Crystal	Space group	System	Functional	Remark	Result
AuIrO2	P63/mmc	-	PBEsol	without LO-TO splitting	highest phonon wavenumber at q = 0 (without LO–TO splitting) 643 cm^-1
LiSrP	P-6m2, #187	biaxially strained by +2.4% in the (11-20) plane, cell otherwise fixed	LDA	without LO-TO splitting	highest phonon wavenumber at q = 0 (without LO–TO splitting) 433 cm^-1
Zr3S2Se4	R3, #146	at p = 1 GPa	r2SCAN+D3(BJ)	-	volume strain ε_V -2.951 %
zinc-blende SiGe	F-43m	+1.2% shear strain between [001] and [110]	HSE06	-	computed lowest direct bandgap 2.554 eV; strain energy 0.740 meV/atom; σ_shear 0.932 GPa
Mg3BN3	P4/mmm	-3% biaxial strain in the (001) plane	r2SCAN	-	strain perpendicular to the (001) plane 1.138 %
LaPtIrP2	I-4m2, #119	-	vdW-DF-cx	-	electronic DOS in a window of about ±0.2 eV centered on the Fermi energy 0.663 states/eV per atom
NiPtCuAl	Pmmm, #47	-	SCAN	doubtful	average v_F 4.478 10⁵ m/s
MgSiP2O8	C2/m, #12	-	MGGAC	-	computed lowest direct bandgap 6.503 eV
GaAlB2P4	Amm2, #38	-	HISS+SOC	-	computed lowest direct bandgap 1.770 eV; hole eff. mass (directional harmonic avg.) 0.295 m_e
Zr3Se2S	R32, #155	-	HSE06	-	bulk elastic modulus 137 GPa
Hf3SnSe5Te3	P3m1, #156	-	rVV10	-	elastic stiffness constant C33 40.09 GPa; elastic stiffness constant C44 7.64 GPa; Poisson's ratio (Voigt–Reuss–Hill average) 0.282
In3PAs2	Imm2	-	r2SCAN	-	ρ_calc 5.278 g/cm3; mean nearest-neighbour (NN) spacing 2.589 angstrom; cell length a 4.273 angstrom; lattice constant b 12.81 angstrom; lattice parameter c 6.036 angstrom; mean bond length between the In site and its 4 nearest neighbours 2.616 angstrom